| compound | system | theory | remark | result |
|---|---|---|---|---|
| non-crystalline In-Ga oxide of metal composition In:Ga = 3:1 | O atom (bonded to 3 In at 2.09 to 2.21 Å), defect-free, quenched sample 3 | r2SCAN | such values missed their lab check; a learned potential made the glass | ¹⁷O C_Q 4.83 MHz; quadrupolar asymmetry parameter ηQ 0.72 |
| gas-phase dissociative ionization e⁻ + SiMe(NH2) → SiMe⁺ + NH2 + 2 e⁻ | - | B2GP-PLYP-D3(BJ)//ωB97X-D3(BJ) | not checked against measurements | thermochemical reaction threshold ΔE(0 K) 11.42 eV |
| amorphous InGaZnO4 quenched at 270 K/ps | O atom (bonded to 2 In and 1 Zn; 2.28 Å from the defect) at an O vacancy holding one H (charge +1; as H on metal; the missing O was bonded to 1 In and 3 Zn; nearest metals Zn at 1.9 Å, Zn at 2.3 Å, In at 2.6 Å, Zn at 2.9 Å and Ga at 3.2 Å) | LAK on r²SCAN geometries | such values missed their lab check; a learned potential made the glass; includes a lasting rearrangement of the glass | ¹⁷O C_Q 5.20 MHz |
| Cl loss from ZnCl(NC4H8)⁺ to give Zn(NC4H8)⁺ in the gas phase | ligand: pyrrolidino | ωB97M-V//ωB97X-D3(BJ) | not checked against measurements | dissociation energy at 0 K 4.05 eV |